First-principles data

We ran r2SCAN with a full core hole on an O atom (neighbours Ga at 1.83 Å (which has 4 O), Ga at 1.87 Å (5 O), Ga at 2.26 Å (6 O)) in amorphous In-Ga-Zn oxide (In:Ga:Zn = 1:4:1) (defect-free, quenched sample 8, 1 eV broadening, energy scale calibrated to ZnO's measured peak) (remark: not checked against measurements; a learned potential made the glass) and found that its peak absorption cross section at the oxygen K edge (1st peak out of 3) is 1.52 Mb, its oxygen K-edge photoabsorption cross section at peak 2 of 3 is 0.58 Mb and its σ_peak (O K-edge XAS, peak 3 of 3) is 0.41 Mb. When an O atom (neighbours In at 2.05 Å (which has 4 O), In at 2.08 Å (5 O), In at 2.13 Å (6 O)) in amorphous InGaZnO4 of low density (5.24 g/cm³) (defect-free, quenched sample 8, 1 eV broadening, energy scale calibrated to ZnO's measured peak) is calculated with r2SCAN with a full core hole (remark: not checked against measurements; a learned potential made the glass), the peak absorption cross section at the oxygen K edge (1st peak out of 2) is 1.03 Mb and the oxygen K-edge photoabsorption cross section at peak 2 of 2 is 0.77 Mb. We ran r2SCAN with a full core hole on an O atom (of a hydroxyl; neighbours Ga at 1.88 Å (which has 5 O), Ga at 1.88 Å (4 O); H at 0.971 Å; 0.97 Å from the defect) at interstitial H (charge +1; as a hydroxyl; nearest metals Ga at 2.4 Å, Ga at 2.5 Å, Ga at 2.7 Å, Ga at 2.7 Å and In at 3.5 Å) in non-crystalline In-Ga oxide of metal composition In:Ga = 1:5 (broadening of 1 eV, energy axis shifted so the ZnO peak matches experiment) (remark: not checked against measurements; a learned potential made the glass; includes a lasting rearrangement of the glass) and found that its O K-edge peak absorption cross section (single peak) is 1.68 Mb. We ran r2SCAN with half a core hole on an O atom (neighbours Zn at 1.95 Å (which has 4 O), Zn at 1.99 Å (4 O), Zn at 1.99 Å (4 O), Zn at 2.05 Å (5 O)) in non-crystalline In-Zn oxide of metal composition In:Zn = 1:5 (undefected host, quenched structure no. 5, broadening width 1 eV, energies corrected to reproduce the experimental peak in ZnO) (remark: not checked against measurements; a learned potential made the glass) and found that its peak absorption cross section at the oxygen K edge (1st peak out of 4) is 1.26 Mb, its oxygen K-edge photoabsorption cross section at peak 2 of 4 is 0.97 Mb, its σ_peak (O K-edge XAS, peak 3 of 4) is 0.58 Mb and its O K-edge XAS intensity at the top of peak 4 of 4 (as a cross section) is 0.56 Mb.